First-principles data

La2SnSi (P21/m) was studied in DFT-r2SCAN, where its resistivity times mean free path along worst axis equals 76.3 ×10⁻¹⁶ Ω m². Hf4MoIn3 (P4/mmm) was studied in DFT-r2SCAN, where its resistivity times mean free path along worst axis equals 86.4 ×10⁻¹⁶ Ω m². AlFe5Zr4 (No. 123) was studied in DFT-r2SCAN, where its resistivity times mean free path along worst axis equals 75.6 ×10⁻¹⁶ Ω m² and its spin polarisation of current equals 10 %. CaMgPd2 (No. 123) was studied in DFT-r2SCAN, where its resistivity times mean free path along worst axis equals 24.2 ×10⁻¹⁶ Ω m². Within DFT-r2SCAN, Cu2GaNi9 (No. 123) is found to have a resistivity times mean free path along worst axis of 9.76 ×10⁻¹⁶ Ω m² and a spin polarisation of current of 48 %. Within r2SCAN+rVV10, GeTe5Zr4 (No. 12) is found to have a resistivity times mean free path along worst axis of 100 ×10⁻¹⁶ Ω m². Within DFT-r2SCAN, CuLaPdSb2 (No. 129) is found to have a resistivity times mean free path along worst axis of 29.1 ×10⁻¹⁶ Ω m². Ni2RhSc6 (No. 71) was studied in DFT-r2SCAN, where its resistivity times mean free path along worst axis equals 29.0 ×10⁻¹⁶ Ω m². Within DFT-r2SCAN, Al6Ga12In (No. 166) is found to have a resistivity times mean free path along worst axis of 14.2 ×10⁻¹⁶ Ω m². MnCo2NiGa4 (R-3m) was studied in DFT-r2SCAN, where its resistivity times mean free path along worst axis equals 14.8 ×10⁻¹⁶ Ω m² and its spin polarisation of current equals 78 %. Within DFT-r2SCAN, Ni3Zn7 (No. 12) is found to have a resistivity times mean free path along worst axis of 10.2 ×10⁻¹⁶ Ω m². CCoCuY2 (No. 123) was studied in DFT-r2SCAN, where its resistivity times mean free path along worst axis equals 22.4 ×10⁻¹⁶ Ω m². Within DFT-r2SCAN, AuGaY2 (No. 11) is found to have a resistivity times mean free path along worst axis of 85.4 ×10⁻¹⁶ Ω m². Au2BaGeSn (No. 129) was studied in DFT-r2SCAN, where its resistivity times mean free path along worst axis equals 50.7 ×10⁻¹⁶ Ω m². Ga2Ir3V (No. 123) was studied in DFT-r2SCAN, where its resistivity times mean free path along worst axis equals 16.8 ×10⁻¹⁶ Ω m². Within DFT-r2SCAN, Mg2RhZn (Cmcm) is found to have a resistivity times mean free path along worst axis of 25.7 ×10⁻¹⁶ Ω m².